{"formula": "TiGa3 on GaN(0001)", "xc": "r2SCAN with HSE06 band edges", "remark": "this method failed its lab check", "n-type Schottky barrier height [eV]": 0.32, "p-type Schottky barrier height [eV]": 2.83}
{"formula": "Ba on SiGe(100)", "xc": "r2SCAN with HSE06 band edges", "n-type Schottky barrier height [eV]": 0.51, "p-type Schottky barrier height [eV]": 0.53}
{"formula": "NbRh3 on Si(111)", "xc": "r2SCAN with HSE06 band edges", "remark": "this method failed its lab check", "n-type Schottky barrier height [eV]": 0.54, "p-type Schottky barrier height [eV]": 0.58}
{"formula": "film of orthorhombic RuB2(110) on cubic SiGe(110)", "xc": "r2SCAN+rVV10 with HSE06 band edges", "remark": "this method failed a lab check: a barrier's change between two metals on one substrate", "n-type Schottky barrier height [eV]": 0.54, "p-type Schottky barrier height [eV]": 0.47}
{"formula": "film of hexagonal V2AlC(0001) on cubic BaZrO3(100)", "xc": "r2SCAN+rVV10 with HSE06 band edges", "remark": "this method failed a lab check: a barrier's change between two metals on one substrate", "n-type Schottky barrier height [eV]": 0.48, "p-type Schottky barrier height [eV]": 4.19}
{"formula": "film of cubic LaB6(111) on orthorhombic LaYO3(110)", "xc": "r2SCAN+rVV10 with HSE06 band edges", "remark": "this method failed a lab check: a barrier's change between two metals on one substrate", "n-type Schottky barrier height [eV]": 2.75, "p-type Schottky barrier height [eV]": 3.61}
{"formula": "tetragonal zirconia-type HfO2(101)–Pd(111) interface", "xc": "r2SCAN+rVV10 with HSE06 band edges", "n-type Schottky barrier height [eV]": 3.14}
{"formula": "film of L12 NbRh3(111) on hexagonal MoTe2(0001)", "xc": "r2SCAN+rVV10 with HSE06 band edges", "remark": "this method failed a lab check: a barrier's change between two metals on one substrate", "n-type Schottky barrier height [eV]": 0.43, "p-type Schottky barrier height [eV]": 0.78}
{"formula": "film of tetragonal ZrSiSe(001) on orthorhombic Ca2Si(100)", "xc": "r2SCAN+rVV10 with HSE06 band edges", "remark": "this method failed a lab check: a barrier's change between two metals on one substrate", "n-type Schottky barrier height [eV]": 0.83, "p-type Schottky barrier height [eV]": -0.16}
{"formula": "film of trigonal Ni2In3(10-10) on cubic ZnSe(110)", "xc": "r2SCAN+rVV10 with HSE06 band edges", "remark": "this method failed a lab check: a barrier's change between two metals on one substrate", "n-type Schottky barrier height [eV]": 0.99, "p-type Schottky barrier height [eV]": 1.36}
{"formula": "TiIr3 on 3C-SiC(100)", "xc": "r2SCAN with HSE06 band edges", "remark": "this method failed its lab check", "n-type Schottky barrier height [eV]": 0.71, "p-type Schottky barrier height [eV]": 1.51}
{"formula": "film of cubic VN(100) on cubic SrTiO3(100)", "xc": "r2SCAN+rVV10 with HSE06 band edges", "remark": "this method failed a lab check: a barrier's change between two metals on one substrate", "n-type Schottky barrier height [eV]": 0.24, "p-type Schottky barrier height [eV]": 3.10}
{"formula": "baddeleyite-type ZrO2(111)–Zn(0001) interface", "xc": "r2SCAN+rVV10 with HSE06 band edges", "n-type Schottky barrier height [eV]": 1.21}
{"formula": "Os(10-10)/1L-WSe2 junction", "xc": "r2SCAN+rVV10 with HSE06 band edges", "remark": "this method failed a lab check: a barrier's change between two contacts, against spectra", "n-type Schottky barrier height [eV]": 0.858, "p-type Schottky barrier height [eV]": 0.891}
{"formula": "O interstitial at the NiGe(001)/Ge(001) interface", "case": "1.03·10¹⁴ at./cm²", "xc": "DFT-HSE06", "remark": "another sort of site lies lower; the Fermi level reaches a band edge; an idealized interface; the same calculation in r2SCAN failed its lab check", "electron Schottky barrier height [eV]": 0.68, "hole barrier height [eV]": 0.06}
{"formula": "amorphous Nb0.6Ga0.4O2.1 in contact with GaN", "xc": "r2SCAN with hybrid band edges", "remark": "a learned potential made the glass; this method failed a lab check: barrier for electrons", "conduction band discontinuity (insulator relative to the semiconductor) [eV]": 0.848}
{"formula": "film of hexagonal Dy(10-10) on orthorhombic KNbO3(100)", "xc": "r2SCAN+rVV10 with HSE06 band edges", "remark": "this method failed a lab check: a barrier's change between two metals on one substrate; 4f levels left out", "n-type Schottky barrier height [eV]": 0.01, "p-type Schottky barrier height [eV]": 3.28}
{"formula": "Zr_Ti substitutional defect at the interface between TiSi(111) and Si(001)", "case": "1.12·10¹⁴ at./cm²", "xc": "DFT-r2SCAN", "remark": "an idealized interface; this method failed its lab check", "electron Schottky barrier height [eV]": 0.37, "hole barrier height [eV]": 0.41}
{"formula": "TaS2 on 3C-SiC(100)", "xc": "r2SCAN with HSE06 band edges", "remark": "this method failed its lab check", "n-type Schottky barrier height [eV]": -0.14, "p-type Schottky barrier height [eV]": 2.36}
{"formula": "film of orthorhombic Nb5B6(010) on rhombohedral La2GeI2(0001)", "xc": "r2SCAN+rVV10 with HSE06 band edges", "remark": "this method failed a lab check: a barrier's change between two metals on one substrate", "n-type Schottky barrier height [eV]": -0.09, "p-type Schottky barrier height [eV]": 0.73}
{"formula": "ZrRuSi on ZnS(110)", "xc": "r2SCAN with HSE06 band edges", "remark": "this method failed its lab check", "n-type Schottky barrier height [eV]": 1.26, "p-type Schottky barrier height [eV]": 2.10}
{"formula": "R-3m Bi(0001) on F-43m AlAs(110)", "xc": "r2SCAN+rVV10 with HSE06 band edges", "remark": "this method failed a lab check: a barrier's change between two metals on one substrate", "n-type Schottky barrier height [eV]": 0.99, "p-type Schottky barrier height [eV]": 0.99}
{"formula": "VN on 6H-SiC(000-1)", "xc": "r2SCAN with HSE06 band edges", "remark": "this method failed its lab check", "n-type Schottky barrier height [eV]": 2.21, "p-type Schottky barrier height [eV]": 0.70}
{"formula": "film of tetragonal TaO2(100) on orthorhombic PtO2(100)", "xc": "r2SCAN+rVV10 with HSE06 band edges", "remark": "this method failed a lab check: a barrier's change between two metals on one substrate", "n-type Schottky barrier height [eV]": 0.92, "p-type Schottky barrier height [eV]": 1.19}